Simulation summary

TiPd2Au4 (C2/m), point defect Sc_Ti, 1 in 4 | MS-PBEl | density of states within about 0.4 eV of the Fermi energy: 0.487 states/eV per atom
SrFeCr2O8 (P-3m1) | r2SCAN+rVV10 | density of states within about 0.4 eV of the Fermi energy: 0.256 states/eV per atom | spin polarisation of the electronic states near the Fermi level: -99.23 % | highest spin magnetic moment among all atomic sites: 3.784 Bohr magnetons